Calculated properties

## PbFCl-type lanthanum oxide chloride
DFT-HSE06 results
calculated least direct gap: 5.61 eV

## LiGeIrO₄ in No. 74
DFT-HSE06 results
calculated least direct gap: 3.85 eV

## ScSeI in Pmmn
DFT-HSE06 results
calculated least direct gap: 2.34 eV

## SrBi2O6 in P-31m
DFT-HSE06 results
calculated least direct gap: 2.95 eV
calculated band gap with spin-orbit coupling: 2.84 eV
experiment: band gap 1.93 eV (PbSb2O6 type)